{"compound": "In-N bond breaking by HF2⁻(aq) in InN modeled as an InCl2(H2O)-NHIn(OH)2(H2O) cluster", "system": "with 3 extra explicit water molecules and 1 M etchant, route where the new group first attaches to the metal", "method": "PBE0-D3(BJ)/SMD//B3LYP-D4", "remark": "this method missed its lab check; the change with temperature is unreliable; the metal has fewer neighbors than in many solids, so may react far more easily than its film; the metal may hold too few waters; ωB97M-V's barriers on metals are below measured ones; forms with a further bridge, which can be much lower, were left out", "log10 of the per-bond transition state theory rate in s⁻¹ at 80 °C in 1 M etchant": 3.5}
{"compound": "aqueous cleavage of the In-O bond of In(OH)2(H2O)-OZn(OH)(H2O)2 (a cluster model of an oxide of In, Ga, Zn or Sn, such as IGZO or ITO) by acid hydrolysis with H3O⁺", "system": "microsolvated by 3 additional H2O, c(etchant) = 1 mol/L, bond hydrolysis", "method": "r²SCAN-D4/SMD//B3LYP-D4", "remark": "this method missed its lab check; the change with temperature is unreliable; the metal has fewer neighbors than in many solids, so may react far more easily than its film; the metal may hold too few waters; ωB97M-V's barriers on metals are below measured ones; forms with a further bridge, which can be much lower, were left out", "log10 of the per-bond transition state theory rate in s⁻¹ at 80 °C in 1 M etchant": 8.1, "log10 of the per-bond transition state theory rate in s⁻¹ at 160 °C in 1 M etchant": 8.7}
{"compound": "aqueous cleavage of the Si-O bond of Si(OH)3-OB(OH)3⁻ (a cluster model of borosilicate glass) by OH⁻ with N(CH3)4⁺", "system": "explicit solvation by 3 extra waters, 1 molar etchant in preassociated form, associative channel", "method": "PBE0-D3(BJ)/SMD//B3LYP-D4", "remark": "this method missed its lab check; the change with temperature is unreliable", "decadic logarithm of the Eyring–Polanyi rate per bond in s⁻¹ at 80 °C with the pre-formed etchant complex at 1 mol dm⁻³": 1.7}
{"compound": "acid-mediated (H3O⁺) hydrolytic scission of the Si–O bond in aqueous Si(OH)3-OAl(OH)2(H2O) (a molecular model of aluminum silicate)", "system": "plus 3 explicit H2O, etchant conc. 1 M, proceeding associatively", "method": "r²SCAN-D4/SMD//B3LYP-D4", "remark": "this method missed its lab check; the change with temperature is unreliable; the metal has fewer neighbors than in many solids, so may react far more easily than its film; the metal may hold too few waters; forms with a further bridge, which can be much lower, were left out", "log10 of the per-bond transition state theory rate in s⁻¹ at 80 °C in 1 M etchant": 3.0, "log10 of the per-bond transition state theory rate in s⁻¹ at 160 °C in 1 M etchant": 4.4}
{"compound": "breaking of the Mo-O bond in a cluster model of MoO3, MoO2(OH)-OMoO2OH, on reaction with H3PO4 in the aqueous phase", "system": "no further explicit solvent waters, etchant at 1 M, metal binds the new group first", "method": "r²SCAN-D4/SMD//B3LYP-D4", "remark": "this method missed its lab check; the change with temperature is unreliable; the metal has fewer neighbors than in many solids, so may react far more easily than its film; the metal may hold too few waters; ωB97M-V's barriers on metals are below measured ones; forms with a further bridge, which can be much lower, were left out", "log10 of the per-bond transition state theory rate in s⁻¹ at 80 °C in 1 M etchant": 7.6, "log10 of the per-bond transition state theory rate in s⁻¹ at 160 °C in 1 M etchant": 6.8}
{"compound": "the aqueous cleavage of the Zr-O bond of Zr(OH)3-OZr(OH)3 (a cluster model of ZrO2) by F⁻", "system": "no further explicit waters, etchant at 1 mol/L, a path on which the metal first binds the new group", "method": "PBE0-D3(BJ)/SMD//B3LYP-D4", "remark": "this method missed its lab check; the change with temperature is unreliable; the metal has fewer neighbors than in many solids, so may react far more easily than its film; the metal may hold too few waters; with so few waters the barrier may be far off; ωB97M-V's barriers on metals are below measured ones; forms with a further bridge, which can be much lower, were left out", "log10 of the per-bond transition state theory rate in s⁻¹ at 80 °C in 1 M etchant": -0.1}
{"compound": "breaking of the germanium-oxygen (Ge-O) bond of the GeO2 model cluster Ge(OH)3-OGe(OH)3 by ethanedioic acid in water", "system": "plus 3 explicit H2O, etchant conc. 1 M, proceeding associatively", "method": "ωB97M-V/C-PCM//B3LYP-D4", "remark": "this method missed its lab check; the change with temperature is unreliable", "log10 of the per-bond transition state theory rate in s⁻¹ at 80 °C in 1 M etchant": 0.5}
{"compound": "acidic In–P hydrolysis (cluster: InCl2(H2O)-PH2, model for: InP, etchant: aq. H3O⁺)", "system": "microsolvated by 3 additional H2O, c(etchant) = 1 mol/L, bond hydrolysis", "method": "r²SCAN-D4/SMD//B3LYP-D4", "remark": "this method missed its lab check; the change with temperature is unreliable; the metal has fewer neighbors than in many solids, so may react far more easily than its film; the metal may hold too few waters; ωB97M-V's barriers on metals are below measured ones", "log10 of the per-bond transition state theory rate in s⁻¹ at 80 °C in 1 M etchant": 3.6, "log10 of the per-bond transition state theory rate in s⁻¹ at 160 °C in 1 M etchant": 3.5}
{"compound": "aqueous cleavage of the Ti-N bond of Ti(OH)3-NHTi(OH)3 (a cluster model of the oxidised surface of a nitride of Ti) by HF2⁻ with NH4⁺", "system": "reactants plus 3 explicit H2O, preformed etchant complex conc. 1 M, incoming group attaches to the metal first", "method": "r²SCAN-D4/SMD//B3LYP-D4", "remark": "this method missed its lab check; the change with temperature is unreliable; rough, as its top isn't a saddle; the metal has fewer neighbors than in many solids, so may react far more easily than its film; the metal may hold too few waters; ωB97M-V's barriers on metals are below measured ones; forms with a further bridge, which can be much lower, were left out", "decadic logarithm of the Eyring–Polanyi rate per bond in s⁻¹ at 80 °C with the pre-formed etchant complex at 1 mol dm⁻³": 9.4}
{"compound": "the aqueous cleavage of the Ge-O bond of Ge(OH)2F-OSiH3 (a cluster model of SiGe's oxide) by H3PO4", "system": "3 further explicit waters, etchant at 1 mol/L, associative path", "method": "r²SCAN-D4/SMD//B3LYP-D4", "remark": "this method missed its lab check; the change with temperature is unreliable", "log10 of the per-bond transition state theory rate in s⁻¹ at 80 °C in 1 M etchant": 4.4}
{"compound": "aqueous cleavage of the Si-H bond of Si-H on the dimer of a nine-atom cage cut from Si(100) and capped with H (a cluster model of silicon) by NH2O⁻", "system": "plus 3 explicit H2O, etchant conc. 1 M, proceeding associatively", "method": "PBE0-D3(BJ)/SMD//B3LYP-D4", "remark": "this method missed its lab check; the change with temperature is unreliable", "log10 of the per-bond transition state theory rate in s⁻¹ at 80 °C in 1 M etchant": -0.1}
{"compound": "the aqueous cleavage of the Ge-Ge bond of Ge(OH)2F-GeH3 (a cluster model of germanium) by OH⁻", "system": "3 further explicit waters, etchant at 1 mol/L, associative path", "method": "LC-ωPBE-D3(BJ)/SMD//B3LYP-D4", "remark": "this method missed its lab check; the change with temperature is unreliable; ωB97M-V's barriers for Ge and SiGe are far above those from measured etch rates", "log10 of the per-bond transition state theory rate in s⁻¹ at 80 °C in 1 M etchant": -2.3}
{"compound": "Sc-O bond breaking by HF2⁻(aq) in Sc2O3 modeled as a ScF2(H2O)-OSc(OH)2(H2O) cluster", "system": "with 3 extra explicit water molecules and 1 M etchant, route where the new group first attaches to the metal", "method": "LC-ωPBE-D3(BJ)/SMD//B3LYP-D4", "remark": "this method missed its lab check; the change with temperature is unreliable; the metal has fewer neighbors than in many solids, so may react far more easily than its film; the metal may hold too few waters; ωB97M-V's barriers on metals are below measured ones; forms with a further bridge, which can be much lower, were left out", "log10 of the per-bond transition state theory rate in s⁻¹ at 80 °C in 1 M etchant": 7.7}
{"compound": "the aqueous cleavage of the Si-N bond of Si(OPO(OH)2)(OH)2-NHSiH3 (a cluster model of nitride in phosphoric acid) by HF2⁻ with NH4⁺", "system": "3 further explicit waters, etchant at 1 mol/L, its parts already together, associative path", "method": "ωB97M-V/C-PCM//B3LYP-D4", "remark": "this method missed its lab check; the change with temperature is unreliable; ωB97M-V's Si-N barriers are far below those from measured etch rates", "decadic logarithm of the Eyring–Polanyi rate per bond in s⁻¹ at 80 °C with the pre-formed etchant complex at 1 mol dm⁻³": 6.6}
{"compound": "breaking of the Ti-O bond in a cluster model of TiO2, Ti(OH)3-OTi(OH)3, on reaction with H3PO4 in the aqueous phase", "system": "microsolvated with 1 extra explicit H₂O, c(etchant) = 1 mol L⁻¹, new group adds to the metal first", "method": "PBE0-D3(BJ)/SMD//B3LYP-D4", "remark": "this method missed its lab check; the change with temperature is unreliable; rough, as its top isn't a saddle; B3LYP-D4 and ωB97M-V disagree, so the saddle may be misplaced; the metal has fewer neighbors than in many solids, so may react far more easily than its film; the metal may hold too few waters; ωB97M-V's barriers on metals are below measured ones; forms with a further bridge, which can be much lower, were left out", "log10 of the per-bond transition state theory rate in s⁻¹ at 80 °C in 1 M etchant": 5.5, "log10 of the per-bond transition state theory rate in s⁻¹ at 160 °C in 1 M etchant": 6.7}
{"compound": "the aqueous cleavage of the Si-O bond of Si(OH)3-OH by acid hydrolysis with H3O⁺", "system": "4 further explicit waters, etchant at 1 mol/L, associative path", "method": "r²SCAN-D4/SMD//B3LYP-D4", "remark": "this method missed its lab check; the change with temperature is unreliable; probably too high, as the hydronium must stay beside the bond", "log10 of the per-bond transition state theory rate in s⁻¹ at 80 °C in 1 M etchant": 2.2, "log10 of the per-bond transition state theory rate in s⁻¹ at 160 °C in 1 M etchant": 2.2}
{"compound": "the aqueous cleavage of the Si-H bond of Si-H on the dimer of a nine-atom cage cut from Si(100) and capped with H (a cluster model of silicon) by F⁻", "system": "3 further explicit waters, etchant at 1 mol/L, associative path", "method": "ωB97M-V/SMD//B3LYP-D4", "remark": "this method missed its lab check; the change with temperature is unreliable", "log10 of the per-bond transition state theory rate in s⁻¹ at 80 °C in 1 M etchant": -9.2}
{"compound": "W-O bond breaking by HF2⁻(aq) in WO3 modeled as a WO2(OH)-OWO2OH cluster", "system": "with 3 extra explicit water molecules and 1 M etchant, route where the new group first attaches to the metal", "method": "PBE0-D3(BJ)/SMD//B3LYP-D4", "remark": "this method missed its lab check; the change with temperature is unreliable; the metal has fewer neighbors than in many solids, so may react far more easily than its film; the metal may hold too few waters; ωB97M-V's barriers on metals are below measured ones; forms with a further bridge, which can be much lower, were left out", "log10 of the per-bond transition state theory rate in s⁻¹ at 80 °C in 1 M etchant": 5.5}
{"compound": "HCl-assisted H2O2 oxidation of the Si–H bond in Si(SiH3)2(OH)-H in water (Si cluster model)", "system": "+3 explicit H2O, [preassociated etchant] = 1 M, stepwise oxidation", "method": "PBE0-D3(BJ)/SMD//B3LYP-D4", "remark": "this method missed its lab check; the change with temperature is unreliable", "decadic logarithm of the Eyring–Polanyi rate per bond in s⁻¹ at 80 °C with the pre-formed etchant complex at 1 mol dm⁻³": -2.7}
{"compound": "acidic Si–O hydrolysis (cluster: SiF3-OSi(OH)3, model for: SiO2, etchant: aq. H3O⁺)", "system": "plus 2 explicit H2O, etchant conc. 1 M, proceeding associatively", "method": "r²SCAN-D4/SMD//B3LYP-D4", "remark": "this method missed its lab check; the change with temperature is unreliable; probably too high, as the hydronium must stay beside the bond", "log10 of the per-bond transition state theory rate in s⁻¹ at 80 °C in 1 M etchant": 0.9, "log10 of the per-bond transition state theory rate in s⁻¹ at 160 °C in 1 M etchant": 1.2}
{"compound": "breaking of the Si-N bond in a cluster model of SiCN, SiF3-NHSi(CH3)3, on reaction with HF in the aqueous phase", "system": "plus 3 explicit H2O, etchant conc. 1 M, proceeding associatively", "method": "ωB97M-V/C-PCM//B3LYP-D4", "remark": "this method missed its lab check; the change with temperature is unreliable; ωB97M-V's Si-N barriers are far below those from measured etch rates", "log10 of the per-bond transition state theory rate in s⁻¹ at 80 °C in 1 M etchant": 1.5}
{"compound": "aqueous reaction Si(NH2)(OH)2-NHSiH3 + H3PO4 + H3O⁺ (Si–N cleavage, silicon nitride cluster model)", "system": "explicit solvation by 3 extra waters, 1 molar etchant in preassociated form, associative channel", "method": "ωB97M-V/C-PCM//B3LYP-D4", "remark": "this method missed its lab check; the change with temperature is unreliable; probably overstates the barrier, as another protonated group would leave first; ωB97M-V's Si-N barriers are far below those from measured etch rates", "decadic logarithm of the Eyring–Polanyi rate per bond in s⁻¹ at 80 °C with the pre-formed etchant complex at 1 mol dm⁻³": 9.9, "decadic logarithm of the Eyring–Polanyi rate per bond in s⁻¹ at 160 °C with the pre-formed etchant complex at 1 mol dm⁻³": 10.4}
{"compound": "the aqueous cleavage of the Si-N bond of SiF3-NHCH3 (a cluster model of SiCN) by OH⁻", "system": "3 further explicit waters, etchant at 1 mol/L, associative path", "method": "LC-ωPBE-D3(BJ)/SMD//B3LYP-D4", "remark": "this method missed its lab check; the change with temperature is unreliable; ωB97M-V's Si-N barriers are far below those from measured etch rates", "log10 of the per-bond transition state theory rate in s⁻¹ at 80 °C in 1 M etchant": 4.6}
{"compound": "the aqueous oxidation of the Ge-Si bond of Ge(OH)3-SiH3 (a cluster model of SiGe) by H2O2 with HCl", "system": "3 further explicit waters, etchant at 1 mol/L, its parts already together, multistep oxidation", "method": "ωB97M-V/C-PCM//B3LYP-D4", "remark": "this method missed its lab check; the change with temperature is unreliable; ωB97M-V's barriers for Ge and SiGe are far above those from measured etch rates", "decadic logarithm of the Eyring–Polanyi rate per bond in s⁻¹ at 80 °C with the pre-formed etchant complex at 1 mol dm⁻³": -0.7}
{"compound": "acidic Si–Ge hydrolysis (cluster: Si(GeH3)3-GeH3, model for: SiGe, etchant: aq. H3O⁺)", "system": "microsolvated by 3 additional H2O, c(etchant) = 1 mol/L, direct path without an adduct", "method": "r²SCAN-D4/SMD//B3LYP-D4", "remark": "this method missed its lab check; the change with temperature is unreliable; probably too high, as the hydronium must stay beside the bond; ωB97M-V's barriers for Ge and SiGe are far above those from measured etch rates", "log10 of the per-bond transition state theory rate in s⁻¹ at 80 °C in 1 M etchant": -16.9, "log10 of the per-bond transition state theory rate in s⁻¹ at 160 °C in 1 M etchant": -13.3}
{"compound": "cleavage of Si-O in Si(OH)3-OB(OH)2 (cluster model for borosilicate glass) by HF alongside HCl, in water", "system": "explicit solvation by 3 extra waters, 1 molar etchant in preassociated form, associative channel", "method": "ωB97M-V/C-PCM//B3LYP-D4", "remark": "this method missed its lab check; the change with temperature is unreliable", "decadic logarithm of the Eyring–Polanyi rate per bond in s⁻¹ at 80 °C with the pre-formed etchant complex at 1 mol dm⁻³": 2.6}
{"compound": "aqueous cleavage of the Ge-Ge bond of GeH2-Ge on an edge of a ten-atom cage cut from germanium and capped with H, as on a (100) face (a cluster model of germanium) by water", "system": "extra explicit H2O: 3, medium: pure water, mechanism: direct with no adduct", "method": "r²SCAN-D4/SMD//B3LYP-D4", "remark": "this method missed its lab check; the change with temperature is unreliable; rough, as its top isn't a saddle; ωB97M-V's barriers for Ge and SiGe are far above those from measured etch rates", "log10 of the Eyring rate constant per bond (s⁻¹) in pure water at 80 °C": -11.9, "log10 of the Eyring rate constant per bond (s⁻¹) in pure water at 160 °C": -8.8}
{"compound": "Ge–Ge bond breaking in GeH(OH)2–GeH3 by neutral HF accompanied by H3O⁺ in aqueous medium, a molecular model of germanium", "system": "explicit solvation by 3 extra waters, 1 molar etchant in preassociated form, associative channel", "method": "LC-ωPBE-D3(BJ)/SMD//B3LYP-D4", "remark": "this method missed its lab check; the change with temperature is unreliable; ωB97M-V's barriers for Ge and SiGe are far above those from measured etch rates", "decadic logarithm of the Eyring–Polanyi rate per bond in s⁻¹ at 80 °C with the pre-formed etchant complex at 1 mol dm⁻³": -14.8}
{"compound": "Si(OH)3-CF3 cluster (modelling a low-k film, as deposited or after a plasma) undergoing H3O⁺-assisted hydrolysis of its Si-C bond in water", "system": "plus 3 explicit H2O, etchant conc. 1 M, proceeding associatively", "method": "r²SCAN-D4/SMD//B3LYP-D4", "remark": "this method missed its lab check; the change with temperature is unreliable; probably too high, as the hydronium must stay beside the bond", "log10 of the per-bond transition state theory rate in s⁻¹ at 80 °C in 1 M etchant": -10.4, "log10 of the per-bond transition state theory rate in s⁻¹ at 160 °C in 1 M etchant": -8.3}
{"compound": "the aqueous cleavage of the Si-N bond of Si(SiH3)(NH2)2-NHSiH3 (a cluster model of silicon-rich nitride) by HF with H3O⁺", "system": "3 further explicit waters, etchant at 1 mol/L, its parts already together, associative path", "method": "LC-ωPBE-D3(BJ)/SMD//B3LYP-D4", "remark": "this method missed its lab check; the change with temperature is unreliable; probably overstates the barrier, as another protonated group would leave first; ωB97M-V's Si-N barriers are far below those from measured etch rates", "decadic logarithm of the Eyring–Polanyi rate per bond in s⁻¹ at 80 °C with the pre-formed etchant complex at 1 mol dm⁻³": 7.1}
{"compound": "aqueous oxidation of the Si-Si bond of SiF3-SiH2BH3⁻ (a cluster model of boron-doped silicon) by peracetic acid", "system": "3 additional explicit water molecules, 1 M etchant, stepwise oxidation", "method": "LC-ωPBE-D3(BJ)/SMD//B3LYP-D4", "remark": "this method missed its lab check; the change with temperature is unreliable", "log10 of the per-bond transition state theory rate in s⁻¹ at 80 °C in 1 M etchant": -1.2}
{"compound": "breaking of the Ge-O bond in a cluster model of SiGe, GeH2(SiH3)-OH, on reaction with HF in the aqueous phase", "system": "plus 3 explicit H2O, etchant conc. 1 M, proceeding associatively", "method": "LC-ωPBE-D3(BJ)/SMD//B3LYP-D4", "remark": "this method missed its lab check", "log10 of the per-bond transition state theory rate in s⁻¹ at 25 °C in 1 M etchant": 2.3}